DFT results

With r2SCAN molecular dynamics, we obtain for the recoil ejection of SiF from the surface of H-terminated Si(111) (initially one H per surface Si) with 7.8 H atoms per nm² replaced by F (kick along the outward normal to the group SiF as a whole, which has 3 Si-Si bonds to the surface and whose Si lies 1.61 Å below the highest atom, 1.15 nm² cell at 0 K) (remark: not checked against measurements) an outward E$_{kin}$ of SiF after escape (estimate for 7.607 eV recoil) of 0.38 eV and an outward E$_{kin}$ of SiF after escape (estimate for 8.812 eV recoil) of 1.73 eV.